DFT results

r²SCAN predicts that a (110) slab of LiRu2Si (lithium ruthenium silicide) (space group Fm-3m, cubic) has a vacuum work function of 3.6 eV.
r²SCAN predicts that the (001) surface of Mg5Tl2Ga (space group I4/mcm) has a vacuum work function of 3.8 eV.
r²SCAN gives a (105)-oriented intermetallic NbW2 surface (space group I4/mmm, tetragonal) a vacuum work function of 4.2 eV.
r2SCAN+rVV10 predicts that the (041) surface of Sc3Ir (space group Cmcm) has a vacuum work function of 3.4 eV.
r²SCAN predicts that a (101)-oriented C54 NbSi2 surface has a vacuum work function of 5.0 eV. When NbSi2 (P6222) is measured, the work function is 4.34 eV.
r²SCAN gives the (311) surface of WBe2 (space group Fd-3m) a vacuum work function of 4.5 eV.
r2SCAN+rVV10 gives a (011)-oriented intermetallic ScCuAu surface (space group Cmcm, orthorhombic) a vacuum work function of 3.6 eV.
r²SCAN gives the (11-22) surface of Sc2ReTc3 (space group P63/mmc) a vacuum work function of 3.9 eV.
r²SCAN gives a (112) slab of Mg2NiBeGe2 (magnesium nickel beryllium germanide) (space group P-4m2, tetragonal) (no spin) a vacuum work function of 4.3 eV.
r²SCAN gives the (31-1) surface of Lu2Sc2SiBiTe2 (space group C2/m) a vacuum work function of 3.7 eV.
r2SCAN+rVV10 predicts that the (101) surface of Sr2NbO4 (space group I4/mmm) has a vacuum work function of 2.6 eV.
r²SCAN gives the (101) surface of Hf2TiPt3Zn3 (space group Pnma) a vacuum work function of 4.2 eV.
r2SCAN+rVV10 gives a (01-11)-oriented intermetallic OsPt2 surface (space group P-3m1, trigonal) a vacuum work function of 5.6 eV.
r²SCAN predicts that the (101) surface of Fe2Rh (space group I4/mmm) has a vacuum work function of 4.1 eV.
r²SCAN gives a (0001)-oriented intermetallic NaPd3Hg5 surface (space group P6/mmm, hexagonal) a vacuum work function of 3.9 eV.
r²SCAN predicts that a (11-21)-oriented intermetallic RhSn surface (space group P6/mmm, hexagonal) has a vacuum work function of 4.5 eV.
r²SCAN gives a (103)-oriented Hf3BN2 surface (space group Immm, orthorhombic) a vacuum work function of 3.2 eV.
r²SCAN gives a (0001) slab of Zr2O (zirconium oxide) (space group P-31m, trigonal) a vacuum work function of 3.9 eV.
r²SCAN predicts that the (01-15) surface of Ti4C2ON (space group R-3m) has a vacuum work function of 3.4 eV.
r2SCAN+rVV10 gives a (511)-oriented intermetallic Pt5Zn4Ga surface (space group Cmmm, orthorhombic) a vacuum work function of 5.1 eV.
r²SCAN predicts that a (131) slab of ErWB4 (erbium tungsten boride) (space group Cmmm, orthorhombic) has a vacuum work function of 4.1 eV.
r²SCAN gives the (01-12) surface of CsAuZn (space group R-3m) a vacuum work function of 2.3 eV.
r²SCAN predicts that a (101)-oriented intermetallic Os2TiAl surface (space group P4/mmm, tetragonal) has a vacuum work function of 4.5 eV.
r²SCAN gives a (110) slab of Cu4Si (copper silicide) (space group P213, cubic) a vacuum work function of 4.8 eV.
r²SCAN predicts that a (201)-oriented intermetallic GdFeNi4 surface (space group Cmmm, orthorhombic) has a vacuum work function of 3.9 eV.
r²SCAN predicts that a (01-18)-oriented Sc4SiBiTe2 surface (space group R-3m, rhombohedral) has a vacuum work function of 3.7 eV.
r2SCAN+rVV10 gives a (111)-oriented intermetallic Sc2CuZn surface (space group Fm-3m, cubic) a vacuum work function of 3.2 eV.
r²SCAN gives a (10-14) slab of ScTiN2 (scandium titanium nitride) (space group R-3m, rhombohedral) a vacuum work function of 2.4 eV.
r²SCAN gives the (116) surface of Nb3W (space group Cmmm) a vacuum work function of 4.6 eV.
r²SCAN predicts that a (100)-oriented C15 Co2Hf surface (space group Fd-3m, cubic) has a vacuum work function of 3.8 eV.
r²SCAN gives a (11-23) slab of BePtO3 (beryllium platinum oxide) (space group R-3c, rhombohedral) a vacuum work function of 6.5 eV.
r²SCAN gives a (0001)-oriented intermetallic MnFeRu2Ga2 surface (space group P-3m1, trigonal) a vacuum work function of 4.5 eV.